Ga₂Al₃N₃P₂ in #160 | HSE06 | frequency of the lowest Γ-point optical mode (negative values denote imaginary frequencies): 69.96 1/cm
InAl₄AsSb₄ in #160, +1.5% uniaxial strain along [11-20] | CHGNet 0.3.0 (machine-learned potential) | energy difference ΔE with respect to the unstrained lattice: 0.341 meV per atom | longitudinal stress in uniaxial tension (+) or compression (−): 0.304 GPa
Be2ZnHgSe4 in I-4 | SOGGA11-X | computed energy band gap: 4.34 eV
GaAl₆Sb₇ in #160 | PBEsol+D3(BJ) | V/N: 28.4 A^3/atom
Ag₂InBiCl₆ in #146 | LDA (remark: doubtful: it includes the strain energy of another functional's geometry) | heat of formation: -0.81 eV per atom
SrMg₂Sb₂O₈ in #148, on the lattice of SrMg2P2O8 | DD-r2SCANH | computed lowest direct band-gap energy E_dir: 5.626 eV
NaMgVO4 in Cmcm | PET-OMAD-S (machine-learned potential) | frequency of the lowest Γ-point optical mode (negative values denote imaginary frequencies): 97.52 1/cm | Tr(κL)/3 at 300 K: 3.547 W m⁻¹ K⁻¹ | directionally averaged lattice thermal conductivity at 300 K without isotope scattering: 3.556 W m⁻¹ K⁻¹
AlInO₂Cl₂ in #25 | SevenNet-l3i5+D3(BJ) (machine-learned potential) | heat of formation: -1.89 eV per atom
Ti₃Cu₄Si₂ in #189 | vdW-DF3-opt1 | electronic density of states near the Fermi level (within about 0.2 eV): 0.475 states/eV per atom
InAlPAs in #156, +4.5% shear strain between [1-100] and [0001] | r2SCAN | energy difference ΔE with respect to the unstrained lattice: 4.689 meV per atom | shear stress: 1.373 GPa
Ba₂AgP in #160 | PET-MAD-S 1.6+D3(BJ) (machine-learned potential) | C44: 16.15 GPa | isotropic Poisson ratio (VRH): 0.297 | polycrystalline longitudinal sound velocity: 3.147 km s⁻¹ | isotropic aggregate VS: 1.690 km s⁻¹ | Debye temperature (elastic): 168.2 K
Cd₂Ga₂S₅ in #164 | HSE06+D3 | V/N: 21.5 A^3/atom
half-Heusler HfPtGe, +2.4% uniaxial strain along [001] | r2SCAN | energy difference ΔE with respect to the unstrained lattice: 4.347 meV per atom | longitudinal stress in uniaxial tension (+) or compression (−): 3.002 GPa
Rb₂ZnO₂ in #139 | PBEsol | incompressibility: 29 GPa
GaPSe₄ in #112, at 1.5 GPa | r2SCAN+D3(BJ) (remark: without LO-TO splitting) | top zone-centre optical mode: 453 1/cm
zinc telluride (ZnTe), +3% shear strain between [001] and [110] | PBEsol | energy difference ΔE with respect to the unstrained lattice: 2.534 meV per atom | shear stress: 0.970 GPa
TlCuS in P4/nmm, on the lattice of TlCuSe | r2SCAN+rVV10 (remark: doubtful) | frequency of the lowest Γ-point optical mode (negative values denote imaginary frequencies): 23.14 1/cm
Nb2Mo2CN3 in P2/m | vdW-DF3-opt2 | electronic density of states near the Fermi level (within about 0.2 eV): 0.276 states/eV per atom
In₃GaB₂As₆ in #156 | r2SCAN | frequency of the lowest Γ-point optical mode (negative values denote imaginary frequencies): 31.69 1/cm
γ-iron disilicide, +1% biaxial strain in the (111) plane | HSE06 | computed energy band gap: 0.00 eV; vs measured: unstrained FeSi2 (orthorhombic β, Cmce): band gap 0.85 eV (298 K, direct)
HfTaW₂Si₂ in #42 | HSE06 | frequency of the lowest Γ-point optical mode (negative values denote imaginary frequencies): 62.14 1/cm
La₂Ir₂Au in #71 | SCAN | electronic density of states near the Fermi level (within about 0.2 eV): 0.645 states/eV per atom
ZrTiMoPd in #216, on the lattice of ZrTiMoCu | HISS | electronic density of states near the Fermi level (within about 0.2 eV): 0.319 states/eV per atom | average vF: 4.782 10⁵ m/s
NaLiCdO₂ in #12, +2.25% biaxial strain in the (001) plane | MACE-MPA-0 (machine-learned potential) | energy difference ΔE with respect to the unstrained lattice: 5.110 meV per atom | direction-averaged in-plane stress σip (positive for tension): 2.569 GPa
B₃PAsSb in #156 | PBEsol | C13: 41.66 GPa | C33: 327.7 GPa | C44: 104.3 GPa | isotropic Poisson ratio (VRH): 0.162 | HV (empirical estimate): 17.46 GPa | polycrystalline longitudinal sound velocity: 7.537 km s⁻¹
NiAg in #166 | EAM (force field) | frequency of the lowest Γ-point optical mode (negative values denote imaginary frequencies): 58.39 1/cm
In₂Al₃GaP₆ in #1 | PET-OMAD-S (machine-learned potential) | GH: 36.83 GPa | VRH Young's modulus: 95.05 GPa | frequency of the highest optical mode at Γ in the computed cell: 433.5 1/cm | energy of mixing ΔE_mix (reference states: InAl₂P₃ and InGa₂P₃, both in space group Cc): 0.751 meV per atom | isotropic Poisson ratio (VRH): 0.290 | HV (empirical estimate): 5.561 GPa
AgGaBr₄ in #5 | r2SCAN+D4 | low-frequency dielectric constant: 5.4
BaSr₃Pd in #221 | LAK (remark: doubtful: it includes the strain energy of another functional's geometry) | heat of formation: -0.27 eV per atom
SiNH₆F in #160 | AFQMC | cohesive energy of the solid: 3.311 eV per atom
ScAgSeTe in #166, at 0.5 GPa | r2SCAN | low-frequency dielectric constant: 25.4
Pd3Au3Cu3InSn2 in P-1 | PBEsol | heat of formation: -0.23 eV per atom